First-principles data

Within r2SCAN, GaH2K (#63) is found to have a mean electron mass of 0.14 electron masses.
Within r2SCAN, Ba3N6Sr3Ta2 (#6) is found to have a mean electron mass of 0.77 electron masses.
Mg5BeNiO8 (Immm) was studied in PBEsol, where its mean electron mass equals 0.93 electron masses.
Within r2SCAN+rVV10, a freestanding sheet of AlCl3 (aluminium chloride) (#148) (1-layer) is found to have a mean electron mass of 1.28 electron masses.